Within SCAN+rVV10, Fr$_\text{i}$ (q = 0) in Fr$_{2}$ScInCl$_{6}$ [Fm$\bar{3}$m] (supercell size: 30 atoms, reference: pure elements) (remark: doubtful: it includes the strain energy of another functional's geometry) is found to have a formation energy of 1.4 eV.